Computed values

## layered hexagonal (held flat) AlN with Mg on 12.5% of the cation sites and Zr on 12.5% of the cation sites, stress-free, one quasi-random Al36Mg6Zr6N48 cell
GGA-PBEsol results
remark: not checked against measurements
a-axis length: 3.392 Å
lattice parameter c: 4.264 Å

## amorphous indium zinc oxide with an atomic In:Zn ratio of 1:2, O atom (bonded to 2 In and 2 Zn; 3.01 Å from the defect) at an O vacancy (charge +2; the missing O was bonded to 4 In; nearest metals In at 2.1 Å, In at 2.2 Å, In at 2.4 Å, In at 2.8 Å and Zn at 3.0 Å)
r²SCAN results
remark: such values missed their lab check; a learned potential made the glass; includes a lasting rearrangement of the glass
NQCC C_Q for ¹⁷O: 2.07 MHz
asymmetry parameter of the nuclear quadrupole interaction: 0.76

## aqueous cleavage of the B-O bond of B(OH)2-OPO(OH)2 (a cluster model of borophosphosilicate glass) by HF with H3O⁺, with 3 extra water molecules treated explicitly, 1 mol L⁻¹ preassembled etchant, via an associative pathway
r2SCAN-D4/SMD//B3LYP-D4 results
remark: this method missed its lab check
Gibbs free energy barrier at 25 °C (largest rise from the reactants or any preceding minimum): 29.7 kJ/mol
log₁₀(k_TST/s⁻¹) per bond (25 °C, [preassociated etchant] = 1 M): 7.6

## an adlayer of atomic H on Sc/Si-terminated ScSi(010) (axes c < a < b), 1.16 nm² cell
optB88-vdW//rev-vdW-DF2 results
remark: not checked against measurements
average formation energy per adsorbate at a coverage of 0.9 nm⁻², relative to gas-phase H2: -0.41 eV
average formation energy per adsorbate at a coverage of 2.6 nm⁻², relative to gas-phase H2: -0.41 eV
average formation energy per adsorbate at a coverage of 5.2 nm⁻², relative to gas-phase H2: -0.28 eV
average formation energy per adsorbate at a coverage of 6.9 nm⁻², relative to gas-phase H2: -0.21 eV
average formation energy per adsorbate at a coverage of 9.5 nm⁻², relative to gas-phase H2: -0.17 eV
average formation energy per adsorbate at a coverage of 12.0 nm⁻², relative to gas-phase H2: -0.14 eV

## the reaction Ti(N(CH3)2)2Cl* + AlH(CH3)2Cl* → TiH(N(CH3)2)2Cl* + Al(CH3)2Cl* on Al-terminated Al3Ti(110)
harmonic transition-state theory on rev-vdW-DF2 results
remark: this method missed its lab check on barriers; only an estimate, as no saddle converged
log₁₀(k1/s⁻¹), forward step, per site with θ = 1 for each adsorbed reactant, T = 200 °C: 7.8
log₁₀(k1/s⁻¹), forward step, per site with θ = 1 for each adsorbed reactant, T = 300 °C: 8.5
log₁₀(k1/s⁻¹), forward step, per site with θ = 1 for each adsorbed reactant, T = 400 °C: 9.1

## F-terminated α-cristobalite SiO2(101) (4.9 F nm⁻²), etch step (*O)3SiF + HF(g) → (*O)2SiF2 + *OH (HF breaking the Si-O back bond), lateral cell size: 1.63 nm²
HSE06-D3(BJ)//r2SCAN+rVV10 results
remark: not checked against measurements
adsorption energy of the pre-reaction complex (negative if exothermic): -0.16 eV
product energy relative to the separated reactants: 0.19 eV
reaction energy from separated reactants to product at the most favorable site found: -0.25 eV

## baddeleyite-type HfO2, nickel dopant on a hafnium site, charge +2, spin 1, about C1 symmetry, nucleus: O with 1 Ni at 1.94 Å and 2 Hf at 2.33 to 2.48 Å, with the most spin
r2SCAN on HSE06 geometries results
remark: a lower, rearranged state exists
quadrupolar coupling constant χ of oxygen-17: -10.5 MHz
N↑ − N↓ in the atom's Voronoi cell: 0.857 electrons

## amorphous InGaZnO_x (In/Ga/Zn molar ratio 10/1/1), O atom (bonded to 3 In; to 3 In and 1 Zn without the defect; 2.15 Å from the defect) at an O vacancy holding one H (charge -1; as H on metal; the missing O was bonded to 3 In and 1 Zn; nearest metals In at 1.7 Å, In at 2.0 Å, In at 2.3 Å, In at 3.5 Å and In at 3.9 Å)
r²SCAN results
remark: not checked against measurements; a learned potential made the glass; it may ionize in a larger cell; metals trap two of the electrons, and in HSE06 such forms are almost never as stable as charge +1; without the cell's charged background, about 0.2 eV higher per unit of positive charge; with the core hole its sign may differ
initial-state O 1s core-level shift (CLS) from the mean O binding energy in the defect-free film: 0.02 eV
initial-state contribution to the O 1s binding energy shift, referenced to the same atom with no defect present: -0.15 eV